First-principles data

tetragonal MgRuAgIn [P4̄2m, no. 111]
functional: MACE-MPA-0 (machine-learned potential)
wavenumber of the lowest-lying optical phonon at the Brillouin zone centre (negative if imaginary): 52.54 1/cm

tetragonal Ti₂FeIr₂PdZn₂ [P4̄m2, no. 115]
functional: PBEsol
wavenumber of the lowest-lying optical phonon at the Brillouin zone centre (negative if imaginary): 97.03 1/cm

orthorhombic Hf₂NbC₂N [Imm2, no. 44]
functional: PET-MAD-S 1.6 (machine-learned potential)
wavenumber of the lowest-lying optical phonon at the Brillouin zone centre (negative if imaginary): 124.4 1/cm

tetragonal Cs₃H₂F [I4/mmm, no. 139]
functional: PBEsol
wavenumber of the lowest-lying optical phonon at the Brillouin zone centre (negative if imaginary): 32.10 1/cm
threshold energy for strong absorption (10 per micrometer): 3.606 eV
reflectance (589 nm): 10.14 %
RI at 589 nm: 1.935
k (589 nm): 0.000
RI at 193 nm: 1.663